Simulation summary

Formula; Symmetry; System; Method; Remark; Highest phonon wavenumber at q = 0 (without LO–TO splitting) [cm^-1]
ordered Ge0.5Si0.5O2; Cmmm; ε_biax = +1% in the (001) plane; PBEsol; without LO-TO splitting; 853
ordered Mg0.5Zn0.5Te; P-4m2; -; SevenNet-0 (machine-learned potential); without LO-TO splitting; 262
BaSrZr2O6; Pmm2; -; PBE; without LO-TO splitting; 722
Li2Pt; P6/mmm; -; PET-MAD-S 1.6 (machine-learned potential); without LO-TO splitting; 499